With a photodiode's simulation (drift-diffusion, with HSE06's gap and AMSET on r2SCAN's bands), we obtain for aluminium vanadate (#12) (wavelength: 266, thickness: 1000, diameter: 30, bias: 2, gap: HSE06, bands: semilocal) a quantum efficiency at 266 nm of 100 % and a saturation current density of 542.1 A/cm².